ScGa3N4 in Cm
functional: PBEsol
remark: doubtful: the cell and its end members may not have kept one structure
enthalpy of mixing ΔH_mix from the P63mc end members GaN and ScN: 106.5 meV per atom